{"formula": "copper molybdenum sulfide Cu3MoS4", "sg": "P-43m", "xc": "DFT (r2SCAN)", "rms displacement along one axis at 298 K (Cu) [Å]": 0.130, "rms displacement along one axis at 298 K (Mo) [Å]": 0.090, "rms displacement along one axis at 298 K (S) [Å]": 0.107}
{"formula": "manganese aluminum chromium sulfide Mn2AlCr3S8", "sg": "R-3m", "xc": "DFT (r2SCAN)", "rms displacement along one axis at 298 K (Mn) [Å]": 0.089, "rms displacement along one axis at 298 K (Al) [Å]": 0.087, "rms displacement along one axis at 298 K (Cr) [Å]": 0.076, "rms displacement along one axis at 298 K (S) [Å]": 0.082}
{"formula": "copper scandium oxide Cu2ScO4", "sg": "I41/a", "xc": "DFT (r2SCAN)", "rms displacement along one axis at 298 K (Cu) [Å]": 0.064, "rms displacement along one axis at 298 K (Sc) [Å]": 0.067, "rms displacement along one axis at 298 K (O) [Å]": 0.073}
{"formula": "barium calcium cobalt nitride BaCa4Co2N4", "sg": "P4/ncc", "xc": "DFT (r2SCAN)", "rms displacement along one axis at 298 K (Ba) [Å]": 0.108, "rms displacement along one axis at 298 K (Ca) [Å]": 0.086, "rms displacement along one axis at 298 K (Co) [Å]": 0.082, "rms displacement along one axis at 298 K (N) [Å]": 0.096}
{"formula": "cobalt manganese selenide Co2MnSe4", "sg": "C2/m", "xc": "DFT (r2SCAN)", "rms displacement along one axis at 298 K (Co) [Å]": 0.078, "rms displacement along one axis at 298 K (Mn) [Å]": 0.098, "rms displacement along one axis at 298 K (Se) [Å]": 0.084}
{"formula": "vacancy-ordered double perovskite rubidium hexachlorotitanate", "sg": "Fm-3m", "xc": "r2SCAN+rVV10", "rms displacement along one axis at 298 K (Rb) [Å]": 0.165, "rms displacement along one axis at 298 K (Ti) [Å]": 0.132, "rms displacement along one axis at 298 K (Cl) [Å]": 0.157}
{"formula": "CaMn7O12", "sg": "Im-3", "xc": "r2SCAN+U", "rms displacement along one axis at 298 K (Ca) [Å]": 0.094, "rms displacement along one axis at 298 K (Mn) [Å]": 0.070, "rms displacement along one axis at 298 K (O) [Å]": 0.083}
{"formula": "yttrium iron aluminum oxide Y2FeAlO6", "sg": "P21/c", "xc": "r2SCAN+U", "rms displacement along one axis at 298 K (Y) [Å]": 0.064, "rms displacement along one axis at 298 K (Fe) [Å]": 0.060, "rms displacement along one axis at 298 K (Al) [Å]": 0.058, "rms displacement along one axis at 298 K (O) [Å]": 0.070}
{"formula": "trigonal lithium potassium sulfate", "xc": "DFT (r2SCAN)", "rms displacement along one axis at 298 K (K) [Å]": 0.140, "rms displacement along one axis at 298 K (Li) [Å]": 0.129, "rms displacement along one axis at 298 K (S) [Å]": 0.104, "rms displacement along one axis at 298 K (O) [Å]": 0.165}
{"formula": "Rb5LiNiSi2O8", "sg": "C2/c", "xc": "r2SCAN+U", "rms displacement along one axis at 298 K (Rb) [Å]": 0.151, "rms displacement along one axis at 298 K (Li) [Å]": 0.124, "rms displacement along one axis at 298 K (Ni) [Å]": 0.102, "rms displacement along one axis at 298 K (Si) [Å]": 0.101, "rms displacement along one axis at 298 K (O) [Å]": 0.125}
{"formula": "lithium gallium tungsten oxide LiGaW2O8", "sg": "P2/c", "xc": "DFT (r2SCAN)", "rms displacement along one axis at 298 K (Li) [Å]": 0.133, "rms displacement along one axis at 298 K (Ga) [Å]": 0.070, "rms displacement along one axis at 298 K (W) [Å]": 0.062, "rms displacement along one axis at 298 K (O) [Å]": 0.079}
{"formula": "thallium lead chloride TlPb2Cl5", "sg": "P21/c", "xc": "r2SCAN+rVV10", "rms displacement along one axis at 298 K (Tl) [Å]": 0.180, "rms displacement along one axis at 298 K (Pb) [Å]": 0.138, "rms displacement along one axis at 298 K (Cl) [Å]": 0.146}
{"formula": "NASICON-type magnesium titanium phosphate", "xc": "DFT (r2SCAN)", "rms displacement along one axis at 298 K (Mg) [Å]": 0.090, "rms displacement along one axis at 298 K (Ti) [Å]": 0.066, "rms displacement along one axis at 298 K (P) [Å]": 0.066, "rms displacement along one axis at 298 K (O) [Å]": 0.097}
{"formula": "Ba2OBr2", "sg": "Ibam", "xc": "r2SCAN+rVV10", "rms displacement along one axis at 298 K (Ba) [Å]": 0.132, "rms displacement along one axis at 298 K (O) [Å]": 0.128, "rms displacement along one axis at 298 K (Br) [Å]": 0.153}
{"formula": "kotoite-type nickel orthoborate", "xc": "r2SCAN+U", "rms displacement along one axis at 298 K (Ni) [Å]": 0.065, "rms displacement along one axis at 298 K (B) [Å]": 0.066, "rms displacement along one axis at 298 K (O) [Å]": 0.070}
{"formula": "magnesium molybdenum oxide Mg2Mo3O8", "sg": "P63mc", "xc": "r2SCAN+U", "rms displacement along one axis at 298 K (Mg) [Å]": 0.069, "rms displacement along one axis at 298 K (Mo) [Å]": 0.053, "rms displacement along one axis at 298 K (O) [Å]": 0.069}